- K3RbNi2O4 in Amm2, orthorhombic: r²SCAN (remark: doubtful: it includes the strain energy of another functional's geometry) enthalpy of mixing ΔH_mix from the I4/mmm end members Rb2NiO2 and K2NiO2 7.073 meV atom⁻¹
- KRbNiO2 in Cmcm: HSE06 (remark: doubtful: it includes the strain energy of another functional's geometry) enthalpy of mixing ΔH_mix from the I4/mmm end members Rb2NiO2 and K2NiO2 6.747 meV atom⁻¹